DFT results

crystal & space group & system & functional & result \\
\hline
trigonal ordered Mg0.5Zn0.5O & P3m1 & (11-20) facet, d_slab = 6.5 Å & DFT (PBEsol) & ionization energy 5.81 eV \\
rhombohedral CuZn & R-3m & - & WC & electronic DOS in a window of about ±0.4 eV centered on the Fermi energy 0.248 states/eV per atom \\